First-principles data

1. NF2 adsorbed on bare Cu(111), coverage 1.14 per nm², intact: r2SCAN+rVV10 shortest bond from adsorbate N to surface Cu 1.95 Å, largest change in d(F–N) from the free to the adsorbed molecule 0.109 Å